First-principles data

[r²SCAN+rVV10] Cl3PTl (No. 2): me* = 0.25 m_0
[r2SCAN] AuMg2SrZn (No. 107): absolute value of the nuclear quadrupole coupling constant of magnesium = 2.24 MHz, highest pure quadrupole resonance frequency of magnesium = 0.672 MHz, Zn-site Vzz = -3.87 ×10²¹ V/m², EFG asymmetry (Zn) = 0.00, absolute value of the nuclear quadrupole coupling constant of zinc = 11.4 MHz, highest pure quadrupole resonance frequency of zinc = 3.43 MHz